First-principles data

chalcopyrite cadmium tin diphosphide, temperature: 300 by r2SCAN+rVV10 → lattice thermal conductivity along the most conductive direction at 300 K (BTE, r2SCAN) 16.64 W/m-K, κL (avg., isotopically pure, 300 K, r2SCAN-BTE) 17.34 W/m-K, four-phonon contribution to the total scattering rate of heat-carrying phonons at 300 K (BTE, r2SCAN) 18.6 %, mean free path above which phonons carry half of the heat at 300 K (Boltzmann transport, r²SCAN) 297.5 nm, κph,a (300 K, r2SCAN BTE) 16.57 W/m-K, lattice contribution to the thermal conductivity along b at 300 K (Boltzmann transport, r2SCAN meta-GGA) 16.57 W/m-K; vs measured: thermal conductivity = 14 W/(m K) (chalcopyrite, 300 K)